{"compound": "one P atom on free-standing monolayer h-BN with a single B vacancy whose 3 rim atoms are replaced by O", "method": "transition-state theory on r²SCAN+rVV10", "remark": "not checked against measurements; bonds of the sheet break open; the atom probably desorbs more easily than it passes; assumes that the spin changes freely; rough, by a factor of ten or more; no tunnelling", "common logarithm of the rate per second of passage over the barrier through the sheet, from where it lands, at 25 °C": -29.3, "base-10 logarithm of the rate prefactor in s⁻¹ for passing through the sheet from the landing position, T = 25 °C": 10.1, "common logarithm of the rate per second of passage over the barrier through the sheet, from where it lands, at 400 °C": -7.2, "base-10 logarithm of the rate prefactor in s⁻¹ for passing through the sheet from the landing position, T = 400 °C": 10.2}